Computed values

La2S2HF (Ama2, no. 40) by PET-MAD-S 1.6+D3(BJ) (machine-learned potential) => VRH shear modulus G 44.09 GPa, modulus of elasticity (Hill average) 112.4 GPa, maximum zone-centre phonon frequency ω_max of the modelled cell 1059 1/cm, total energy with respect to the P-6m2-ordered phase 0.439 meV per atom, Poisson's ratio (Voigt–Reuss–Hill average) 0.275, longitudinal acoustic velocity (polycrystalline average) 5.135 km s⁻¹
MgGa2Te4 (I422) by BEEF-vdW => E_form -0.3 eV/atom
CS2 (Cmce, no. 64), (001) plane strained biaxially by -0.8% by HSE06+D3 => calculated band-gap energy 4.3 eV
Cs2NaP (P63/mmc) by BLYP+D3(BJ) => E_form -0.5 eV/atom